Simulation summary

crystal; symmetry; theory; result
CdRbAsF6; P312; r²SCAN shifted to the HSE06 gap; "refractive index at long wavelengths 1.54; electronic permittivity 2.37; refractive index at 589 nm 1.56; birefringence at long wavelengths 0.037; birefringence at 589 nm 0.041; Abbe number 35"
Sc2CaTe4; P2/m; r²SCAN+rVV10; "hole mass (along a) 0.20 m_e; hole mass (along b) 0.35 m_e; hole mass (normal to the ab plane) 1.1 m_e"
GaZnPdSc; F-43m; r2SCAN; "permittivity at 633 nm (ε1) -11; permittivity at 633 nm (ε2) 18"
Bi3Pd2Ba3; Cmcm; r²SCAN+rVV10; formation energy -0.89 eV per atom
strontium hexafluorotitanate; R-3; r2SCAN; "elastic constant (C11) 13.6 GPa; elastic constant (C12) -10.6 GPa; elastic constant (C13) 4.3 GPa; elastic constant (C33) 27.0 GPa; elastic constant (C44) 19.4 GPa; elastic constant (C14) -9.5 GPa"
NiCoAs; P4/nmm; r2SCAN; states at the Fermi level 0.27 per eV per atom
Pd5CrS; P4/mmm; r2SCAN; net magnetic moment 0.00 μB per atom
Ag2LaCa3; Pmc21; r2SCAN; "resistivity times mean free path along worst axis 36.2 ×10⁻¹⁶ Ω m²; spin polarisation of current -9 %"
ordered K1.5Na0.5F3; C2/c; r²SCAN shifted to the HSE06 gap; "refractive index at long wavelengths 1.47; electronic permittivity 2.15; refractive index at 589 nm 1.56; birefringence at long wavelengths 0.282; birefringence at 589 nm 0.420; Abbe number 3.3"
C16H17NSi; P21/m; r²SCAN+rVV10 shifted to the HSE06 gap; "refractive index at 589 nm (along b) 1.58; refractive index at 589 nm (at 30° from a) 1.98; refractive index at 589 nm (at 36° from c) 2.19"
PuH2; Fm-3m; r2SCAN; largest spin moment within a sphere 4.41 μB
AlIn2TlF6; P-1; HSE06; theoretical band gap 2.85 eV
Nb2HfB6; P6/mmm; r2SCAN; "reflectance (450 nm) 42 %; reflectance (550 nm) 58 %; reflectance (633 nm) 67 %; reflectance (650 nm) 68 %"
Ag2SbTeSe2; Cmc21; HSE06; theoretical band gap with spin-orbit coupling 0.00 eV
Li2ScTiO4; Imm2; r²SCAN+U; "electrons per atom (filled shells, Sc 3d) 1.3; band centre from the valence band top (filled shells, Sc 3d) -5.06 eV; electrons per atom (filled shells, Ti 3d) 2.2; band centre from the valence band top (filled shells, Ti 3d) -3.48 eV; electrons per atom (filled shells, O 2p) 5.1; band centre from the valence band top (filled shells, O 2p) -4.62 eV"
NaNi(SO4)F·2H2O; P21/m; r²SCAN+U; "mean Bader basin volume (Na) 8.6 Å³; mean Bader basin volume (Ni) 8.8 Å³; mean Bader basin volume (H) 1.7 Å³; mean Bader basin volume (S) 3.5 Å³; mean Bader basin volume (O) 15.3 Å³; mean Bader basin volume (F) 13.8 Å³"